SevenNet-0 (machine-learned potential) run on Sc2PbZrO6 (space group No. 146) finished: shear modulus (Hill average) = 55.08 GPa, Young's modulus (Hill average) = 145.5 GPa, elastic constant C11 = 242.1 GPa, elastic constant C12 = 124.1 GPa, elastic constant C13 = 85.27 GPa, elastic constant C33 = 173.4 GPa